Crystal & Space group & System & Method & Remark & Electron effective mass [electron masses] \\
\hline
Mg2TlAlCl8 & Cmmm & at 2 GPa & PBE+D3 & - & 0.57 \\
rhombohedral cadmium zirconium oxide CdZrO₃ & #161 & - & r²SCAN & - & 0.42 \\
YLaSi2O7 & C2 & on the lattice of YLuSi2O7 & GGA-PBEsol & - & 0.57 \\
orthorhombic ordered W₀.₂₅Mo₀.₇₅Te₂ & #44 & (010) plane strained biaxially by -0.5% & rev-vdW-DF2 & doubtful & 0.47 \\